Simulation summary

* GeSi$_{3}$ [P-4m2], cerium substituting for silicon, chemically ordered alloy, 2g lattice site, coordination shell of 2 Si and 2 Ge with mean radius 2.38 Å: HSE06 (remark: a charge may not be stable; unreliable, as a larger cell changes the relaxation energy greatly; this method missed its lab check on levels) relaxation energy (electron capture at charge +1) 0.19 eV, mean phonon energy (electron capture at charge +1) 18 meV
* wurtzite-phase Al$_{0.67}$Sc$_{0.33}$N(0001) layer between two molybdenum (110) contacts held at the same potential, 8 cation planes thick, ordered alloy with zigzag chains of the rarer cation, bcc Mo strained to fit the film, abrupt single-domain model, with Hf in place of all the outermost cations at its top interface, polarized away from the top interface, planes counted from the interface that the polarization points away from: r2SCAN+rVV10 (remark: not checked against measurements) mean cation Bader charge in cation plane 7 2.22 e, mean cation Bader charge in cation plane 8 2.03 e
* hexagonal La2O3 [P-3m1], F on O's site next to Zr on La's site, charge +1, spin 1/2, on the O site with 6 La at a mean 2.73 Å, about C1 symmetry, nucleus: O with 1 Zr at 2.14 Å and 3 La at 2.31 to 2.37 Å, 2.14 Å from the atom with the most spin: DD-PBE0 on HSE06 geometries (remark: the sign means little, as η is near 1) quadrupole coupling eQVzz/h of ¹⁷O 1.15 MHz
* one Ga atom on free-standing monolayer 1T-PtSe2 with two Se vacancies, one in each face and as close as they can be, at the transition state for passing through: r2SCAN+rVV10 distance from the sheet's mid-plane 0.00 Å, Bader charge of Ga 0.87 e, Hirshfeld moment of Ga 0.00 μB, net spin moment 1 μB, shortest Ga-Pt distance 2.29 Å, deformation energy of the sheet 1.52 eV
* single Sr atom on freestanding 1H-MoS$_{2}$ monolayer with two adjacent S column vacancies (four S atoms missing): rev-vdW-DF2 on r2SCAN+rVV10 geometries (remark: the same calculation in r2SCAN+rVV10 missed its lab check) energy relative to the free atom (at the transition state for passing through) 0.84 eV, energy relative to an adatom on the pristine sheet (at the transition state for passing through) 2.15 eV
* fcc Cu Σ3(112)[1-10] symmetrical tilt grain boundary with V solute, solute coverage of one atom per 0.63 nm²: PBEsol (remark: the same calculation in r2SCAN missed its lab check) segregation energy from a substitutional site in bulk Cu (negative if bound) (most stable site) -0.09 eV
* aqueous Si-N acid hydrolysis of Si(NH$_{2}$)$_{3}$-NH$_{2}$ (SiN cluster model) with H$_{3}$O⁺, microsolvated by 4 extra waters, 1 mol/L etchant, associative route: ωB97M-V/SMD//B3LYP-D4 (remark: this method missed its lab check) electronic energy of the reactant complex relative to the separated reactants -92.7 kJ/mol, electronic energy of the first transition state relative to the separated reactants (Si-O forms) -79.6 kJ/mol, electronic energy of the second transition state relative to the separated reactants (H transfer) -93.4 kJ/mol, electronic energy of the second intermediate relative to the separated reactants (adduct) -93.5 kJ/mol, electronic energy of the third transition state relative to the separated reactants (2 H transfers) -87.4 kJ/mol, electronic energy of the third intermediate relative to the separated reactants (adduct) -172.3 kJ/mol
* amorphous indium gallium zinc oxide with an atomic ratio of In:Ga:Zn = 3:2:1, O atom (bonded to 1 In and 2 Ga; to 2 In and 2 Ga without the defect; 2.45 Å from the defect) at an O vacancy holding two H (charge +2; as one H on metal and a hydroxyl; the missing O was bonded to 3 In and 1 Ga; nearest metals In at 2.1 Å, In at 2.2 Å, Ga at 2.4 Å, In at 2.4 Å and Ga at 3.7 Å): LAK on r2SCAN geometries (remark: such values missed their lab check; a learned potential made the glass; the sign means little, as η is near 1) quadrupole coupling C_Q of ¹⁷O 3.33 MHz
* α-cristobalite SiO$_{2}$(101) with 4.9 Q3 silanols (single Si-OH) per nm², reaction O-WF5* + BH3 → O-WHF4* + BH2F (ligand swap with a co-reactant; following O-H* + WF6 → O-WF5* + HF; the grafted W is bonded to one O of the surface), slab model with a 1.63 nm² lateral cell: RPBE//r2SCAN+rVV10 (remark: not checked against measurements) adsorption energy before reaction (negative if bound) -0.47 eV, reaction energy (from the separated reactants to the separated products) 0.45 eV, reaction energy (from the separated reactants to the separated products, at the best site found) 0.60 eV, reaction energy (from the separated reactants to the adsorbed products, before desorption) 0.38 eV, desorption energy of the gaseous product 0.07 eV
* hydroxylated wurtzite ZnO(10-10) with 3.0 terminal OH, 3.0 bridging OH and 3.0 H$_{2}$O per nm², N atom (in C6H18N3Sn; bonded to 2 C and Sn; accepting an H bond from O) of the adsorbed product of the step O-H* + Sn(NMe2)4 → O-Sn(NMe2)3* + HNMe2, adsorption density 0.75 nm⁻²: r2SCAN on r2SCAN+rVV10 geometries (remark: the product may have lower forms) Bader charge of N (ground state) -1.23 e, Bader charge of N (with the core hole, counting its charge) -1.18 e, adsorbate's gain of Bader electrons with the core hole (which overstates the charge transfer) 0.20
* amorphous gallium-zinc oxide (2:1 Ga:Zn), O atom (bonded to 2 Ga and 1 Zn at 1.80 to 2.07 Å), quenched sample no. 4, free of defects: LAK on r2SCAN geometries (remark: such values missed their lab check; a learned potential made the glass) quadrupole coupling C_Q of ¹⁷O 3.97 MHz
* aluminum arsenide (AlAs), oxygen substituting for arsenic complexed with oxygen substituting for arsenic, charge +2, atom: As with 4 Al at 2.45 to 2.58 Å, 3.8 Å from the defect: HSE06 ΔSCF on r2SCAN geometries (remark: such values missed their lab check; one k-point can split like atoms by about 0.3 eV) core-level As 3d binding-energy shift (relative to the perfect crystal) 0.65 eV
* the reaction CH3CH2I* → CH3CHI* + H* on Ru(0001) precovered with 0.6 cymene per nm², 1.59 nm² cell, cymene: p-cymene: rev-vdW-DF2 (remark: this method missed its lab check on clean surfaces' barriers; any barrier to entering the layer is left out; only an estimate, as no saddle converged; further bonds break past the saddle; the top lies below the separated reactants or products) energy of the transition state relative to the gas-phase reactant -0.92 eV
* pre-reaction complex of the gas-phase insertion MoBr$_{4}$ + SiH$_{2}$ → Mo(SiH$_{2}$Br)Br$_{3}$, in the S = 1 spin state: PW6B95-D3(BJ)//ωB97X-D3(BJ) (remark: not checked against measurements) enthalpy at 298 K relative to the separated reactants -114.7 kJ/mol
* the reaction Ni(EtCp)* → Ni* + (EtCp)* on Ni/Si-terminated NiSi(010) (axes b < a < c): rev-vdW-DF2 (remark: this method missed its lab check) activation barrier from the adsorbed reactant 0.83 eV
* reaction Ti(N(CH3)2)3(Cp)* → Ti(N(CH3)2)3* + (Cp)* on Si-terminated C54-TiSi2(111) precovered with 7.7 CH3 per nm², slab area 1.82 × 10⁻¹⁴ cm² per cell: harmonic transition-state theory on optB88-vdW//rev-vdW-DF2 (remark: the same calculation in rev-vdW-DF2 missed its lab check on clean surfaces' barriers; the surface itself rearranges; only an estimate, as no saddle converged; may be too fast, as any rise to the separated fragments isn't counted) log10 of the reaction probability per collision from the gas (300 °C, if the layer doesn't block it) -16.5